DFT results

An O–S defect pair (ON–SN) in 2H-AlN (lowest-energy structure taken separately for each charge) was studied in DD-r2SCAN (remark: the pair may not be bound; not checked against measurements), where its lowest principal value of the force dipole tensor at defect charge q = +2, Fermi level at the top of the valence band (positive when it dilates the crystal) equals 10.2 eV, its middle eigenvalue of the elastic dipole tensor, charge state +2, E_F at the valence band maximum (positive for lattice expansion) equals 10.3 eV and its highest principal component of the elastic dipole tensor, P_max (charge state +2, Fermi level at the valence band maximum, positive for expansion of the host) equals 24.5 eV.
Within r2SCAN meta-GGA, a Mg–Nb defect pair (MgZr–NbZr) in monoclinic ZrO2 (lowest-energy structure taken separately for each charge) (remark: the supercell may bias an open shell's anisotropy; not checked against measurements) is found to have a lowest principal value of the force dipole tensor at defect charge q = -2, Fermi level at the top of the valence band (positive when it dilates the crystal) of -7.4 eV, a middle eigenvalue of the elastic dipole tensor, charge state -2, E_F at the valence band maximum (positive for lattice expansion) of -3.2 eV and a highest principal component of the elastic dipole tensor, P_max (charge state -2, Fermi level at the valence band maximum, positive for expansion of the host) of 3.9 eV.
Within r2SCAN meta-GGA, a Nb–S defect pair (NbHf–SO) in monoclinic HfO2 (lowest-energy structure taken separately for each charge) (remark: not checked against measurements) is found to have a lowest principal value of the force dipole tensor at defect charge q = +1, Fermi level at the top of the valence band (positive when it dilates the crystal) of -6.0 eV, a middle eigenvalue of the elastic dipole tensor, charge state +1, E_F at the valence band maximum (positive for lattice expansion) of 2.3 eV and a highest principal component of the elastic dipole tensor, P_max (charge state +1, Fermi level at the valence band maximum, positive for expansion of the host) of 17.3 eV.
An As–Ca defect pair (AsN–CaGa) in wurtzite GaN (lowest-energy structure taken separately for each charge) was studied in DD-r2SCAN (remark: not checked against measurements), where its lowest principal value of the force dipole tensor at defect charge q = +2, Fermi level at the top of the valence band (positive when it dilates the crystal) equals 22.4 eV, its middle eigenvalue of the elastic dipole tensor, charge state +2, E_F at the valence band maximum (positive for lattice expansion) equals 31.2 eV and its highest principal component of the elastic dipole tensor, P_max (charge state +2, Fermi level at the valence band maximum, positive for expansion of the host) equals 43.8 eV.
Within HSE06 hybrid DFT, Be on Si's site next to Cl on C's site in 4H-SiC (space group P63mc) (in its lowest form at each charge) (remark: not checked against measurements) is found to have a P_min (q = 0), lowest principal value of the elastic dipole tensor P_ij (P > 0 for expansion) of 10.7 eV, a P_2 (q = 0), elastic dipole tensor eigenvalue with P_1 ≤ P_2 ≤ P_3 (positive for expansion) of 11.1 eV and an elastic dipole tensor, max. principal value (q = 0, > 0 for expansion) of 13.5 eV.
A Ta–H defect pair (Ta_Hf–H_i) in ordered Hf0.5Zr0.5O2 (space group Pc, No. 7) (alloy with ordered site occupancies, energetically preferred defect structure taken separately for each charge) was studied in HSE06 hybrid DFT (remark: the supercell may bias an open shell's anisotropy; not checked against measurements), where its lowest principal value of the force dipole tensor at defect charge q = -1, Fermi level at the top of the valence band (positive when it dilates the crystal) equals -2.8 eV, its middle eigenvalue of the elastic dipole tensor, charge state -1, E_F at the valence band maximum (positive for lattice expansion) equals 0.1 eV and its highest principal component of the elastic dipole tensor, P_max (charge state -1, Fermi level at the valence band maximum, positive for expansion of the host) equals 10.4 eV.
Within HSE06 hybrid DFT, Rh on Zn's site in wurtzite ZnO (space group P63mc) (in its lowest form at each charge) (remark: not checked against measurements) is found to have a lowest principal value of the force dipole tensor at defect charge q = +1, Fermi level at the top of the valence band (positive when it dilates the crystal) of 3.2 eV, a middle eigenvalue of the elastic dipole tensor, charge state +1, E_F at the valence band maximum (positive for lattice expansion) of 9.9 eV and a highest principal component of the elastic dipole tensor, P_max (charge state +1, Fermi level at the valence band maximum, positive for expansion of the host) of 9.9 eV.
Within DD-r2SCAN, a N–Zn defect pair (NO–ZnSn) in rutile SnO2 (space group P4_2/mnm, No. 136) (lowest-energy structure taken separately for each charge) (remark: the supercell may bias an open shell's anisotropy; not checked against measurements) is found to have a lowest principal value of the force dipole tensor at defect charge q = +2, Fermi level at the top of the valence band (positive when it dilates the crystal) of -1.3 eV, a middle eigenvalue of the elastic dipole tensor, charge state +2, E_F at the valence band maximum (positive for lattice expansion) of 9.0 eV and a highest principal component of the elastic dipole tensor, P_max (charge state +2, Fermi level at the valence band maximum, positive for expansion of the host) of 15.6 eV.